Simulation summary

We ran r²SCAN+rVV10 on AuInTe2 (I-42m) and found that its constant-volume specific heat (Cv, 298 K) is 0.171 kJ/(kg K).
When ZnHoCsSe3 (Cmcm) is calculated with r²SCAN+rVV10, the constant-volume specific heat (Cv, 298 K) is 0.241 kJ/(kg K).
We ran r²SCAN on NbGa3Sr3Si2O14 (P321) and found that its constant-volume specific heat (Cv, 298 K) is 0.494 kJ/(kg K).
When defect chalcopyrite CdAl2S4 (I-4) is calculated with r²SCAN, the constant-volume specific heat (Cv, 298 K) is 0.509 kJ/(kg K).
We ran r²SCAN+U+rVV10 on FeC2O4·2H2O (C2/c) and found that its constant-volume specific heat (Cv, 298 K) is 0.938 kJ/(kg K).
When RhKCs2F6 (Fm-3m) is calculated with r²SCAN, the constant-volume specific heat (Cv, 298 K) is 0.424 kJ/(kg K).
We ran r²SCAN+rVV10 on CrPSe3S (C2/m) and found that its constant-volume specific heat (Cv, 298 K) is 0.381 kJ/(kg K).
We ran r²SCAN+rVV10 on 6R-PbI2 and found that its constant-volume specific heat (Cv, 298 K) is 0.161 kJ/(kg K).
When NdZnAsO (P4/nmm) is calculated with r²SCAN, the constant-volume specific heat (Cv, 298 K) is 0.299 kJ/(kg K).
When Al2CS (P-4m2) is calculated with r²SCAN, the constant-volume specific heat (Cv, 298 K) is 0.742 kJ/(kg K).
We ran r²SCAN+U on V3MgY4O12 (P-1) and found that its constant-volume specific heat (Cv, 298 K) is 0.530 kJ/(kg K).
When delafossite CuSmO2 is calculated with r²SCAN, the constant-volume specific heat (Cv, 298 K) is 0.335 kJ/(kg K).